First-principles data

| Compound | System | Theory | Remark | Result |
|---|---|---|---|---|
| an isolated pair of neutral V and Pb atoms | lowest electronic state found, relative to the separate atoms | scalar-relativistic Hartree-Fock | not checked against measurements | potential energy of interaction with the atoms 0.7 Å apart 783.7 eV; potential energy of interaction with the atoms 0.8 Å apart 471.5 eV; potential energy of interaction with the atoms 0.9 Å apart 298.6 eV |
| Ar + Hf system (two neutral atoms in free space) | lowest state found, referenced to the free atoms | scalar-relativistic CCSD(T) | not checked against measurements | potential energy of interaction with the atoms 0.45 Å apart 2441.1 eV; potential energy of interaction with the atoms 0.5 Å apart 1743.2 eV; potential energy of interaction with the atoms 0.6 Å apart 952.8 eV; potential energy of interaction with the atoms 0.7 Å apart 564.3 eV; potential energy of interaction with the atoms 0.8 Å apart 347.2 eV; potential energy of interaction with the atoms 0.9 Å apart 217.6 eV |
| S + Re system (two neutral atoms in free space) | lowest state found, referenced to the free atoms | scalar-relativistic ωB97M-V | not checked against measurements; lacks spin-orbit coupling, which matters here | potential energy of interaction with the atoms 1 Å apart 125.6 eV; potential energy of interaction with the atoms 1.1 Å apart 78.71 eV; potential energy of interaction with the atoms 1.2 Å apart 49.53 eV; potential energy of interaction with the atoms 1.3 Å apart 29.70 eV; potential energy of interaction with the atoms 1.4 Å apart 16.93 eV; potential energy of interaction with the atoms 1.5 Å apart 8.712 eV |
| an isolated pair of neutral Cr and Kr atoms | lowest electronic state found, relative to the separate atoms | scalar-relativistic MP2 | not checked against measurements | potential energy of interaction with the atoms 0.9 Å apart 191.1 eV; potential energy of interaction with the atoms 1 Å apart 121.3 eV; potential energy of interaction with the atoms 1.1 Å apart 80.84 eV; potential energy of interaction with the atoms 1.2 Å apart 53.22 eV; potential energy of interaction with the atoms 1.3 Å apart 35.56 eV; potential energy of interaction with the atoms 1.4 Å apart 24.04 eV |
| Ti + Ag system (two neutral atoms in free space) | lowest state found, referenced to the free atoms | scalar-relativistic MP2 | not checked against measurements | potential energy of interaction with the atoms 0.3 Å apart 6952.9 eV; potential energy of interaction with the atoms 0.35 Å apart 4668.7 eV; potential energy of interaction with the atoms 0.4 Å apart 3266.9 eV; potential energy of interaction with the atoms 0.45 Å apart 2356.3 eV; potential energy of interaction with the atoms 0.5 Å apart 1744.9 eV; potential energy of interaction with the atoms 0.6 Å apart 994.5 eV |
| an isolated pair of neutral H and Br atoms | lowest electronic state found, relative to the separate atoms | scalar-relativistic ωB97M-V | not checked against measurements | potential energy of interaction with the atoms 0.05 Å apart 6785.7 eV; potential energy of interaction with the atoms 0.07 Å apart 4251.8 eV; potential energy of interaction with the atoms 0.1 Å apart 2495.0 eV; potential energy of interaction with the atoms 0.125 Å apart 1740.8 eV; potential energy of interaction with the atoms 0.15 Å apart 1267.3 eV; potential energy of interaction with the atoms 0.2 Å apart 725.2 eV |
| Li + Si system (two neutral atoms in free space) | lowest state found, referenced to the free atoms | scalar-relativistic CCSD(T) | not checked against measurements | potential energy of interaction with the atoms 2 Å apart -1.357 eV |
| Cr + Ga system (two neutral atoms in free space) | lowest state found, referenced to the free atoms | scalar-relativistic ωB97M-V | not checked against measurements | potential energy of interaction with the atoms 0.25 Å apart 7993.4 eV; potential energy of interaction with the atoms 0.3 Å apart 5181.8 eV; potential energy of interaction with the atoms 0.35 Å apart 3552.8 eV; potential energy of interaction with the atoms 0.4 Å apart 2504.1 eV; potential energy of interaction with the atoms 0.45 Å apart 1728.5 eV; potential energy of interaction with the atoms 0.5 Å apart 1218.5 eV |